Computed values

With PBEsol, we obtain for GaN2Sn [R-3m] (at p = 7.5 GPa) a DOS within ~0.2 eV of EF of 0.217 states/eV per atom and a mean carrier speed at the Fermi energy of 8.585 10⁵ m/s.
Calculations on CdCl2 [R-3m] with r2SCAN+D3(BJ)-ATM (remark: doubtful) yield a reciprocal of the direction-averaged inverse hole effective mass of 1.362 m_0.